Computed values

Crystal, Symmetry, System, Theory, Result
Sr3SnS, "Pm-3m, No. 221", -, DFT (r2SCAN), shear modulus (Hill average) 25.46 GPa; Young's modulus (Hill average) 61.52 GPa; elastic constant C11 91.89 GPa; elastic constant C12 6.80 GPa; elastic constant C44 17.81 GPa
Cd8S5Se2Te, "P3m1, No. 156", -, PET-OMat-S (machine-learned potential), shear modulus (Hill average) 14.91 GPa; Young's modulus (Hill average) 40.50 GPa; elastic constant C11 69.43 GPa; elastic constant C12 38.95 GPa; elastic constant C13 32.81 GPa; elastic constant C33 80.67 GPa
Na3VSSe3, R3m, -, DFT (PBEsol), shear modulus (Hill average) 3.02 GPa; Young's modulus (Hill average) 8.08 GPa; elastic constant C11 11.80 GPa; elastic constant C12 4.97 GPa; elastic constant C13 7.80 GPa
Mg2Zn2S3Te, "R3m, No. 160", constrained to the Mg2Cd2S3Te lattice, DFT (PBEsol), shear modulus (Hill average) 19.05 GPa; Young's modulus (Hill average) 47.64 GPa; elastic constant C11 58.01 GPa; elastic constant C12 18.03 GPa; elastic constant C13 14.65 GPa; elastic constant C33 77.02 GPa
TiMn2Mg, P4/mmm, -, MACE-MPA-0 (machine-learned potential), shear modulus (Hill average) 43.52 GPa; Young's modulus (Hill average) 111.8 GPa; elastic constant C11 155.3 GPa; elastic constant C12 38.88 GPa; elastic constant C13 73.25 GPa; elastic constant C33 99.62 GPa
Sc4SbTe3, "Pmm2, No. 25", -, MACE-MPA-0 (machine-learned potential), shear modulus (Hill average) 36.33 GPa; Young's modulus (Hill average) 91.63 GPa; Poisson's ratio (Hill average) 0.261; longitudinal speed of sound in a polycrystal 4.509 km/s; transverse speed of sound in a polycrystal 2.564 km/s; elastic Debye temperature 287.6 K
Cr2GaN, "R3m, No. 160", -, MACE-MPA-0 (machine-learned potential), shear modulus (Hill average) 73.68 GPa; Young's modulus (Hill average) 191.4 GPa; energy relative to the P63/mmc structure 2.19 meV/atom; Poisson's ratio (Hill average) 0.299; longitudinal speed of sound in a polycrystal 6.002 km/s; transverse speed of sound in a polycrystal 3.213 km/s
NbMnGa, "P6_3/mmc, No. 194", -, MACE-MPA-0 (machine-learned potential), shear modulus (Hill average) 62.09 GPa; Young's modulus (Hill average) 162.3 GPa; elastic constant C11 237.2 GPa; elastic constant C12 104.6 GPa; elastic constant C13 86.68 GPa; elastic constant C33 232.5 GPa